Computed values

Q: What does DD-RSH-CAM give for Cd at the Ga position in tetragonal ordered Ga0.5Al0.5Sb in P-4m2, #115 (an ordered alloy)?
A: The nearest-neighbor Cd-Sb distance (charge state 0) is 2.76 Å, the Cd off-site displacement, q = 0 is 0.01 Å, the nearest-neighbor Cd-Sb distance (charge state -1) is 2.77 Å and the Cd off-site displacement, q = -1 is 0.01 Å.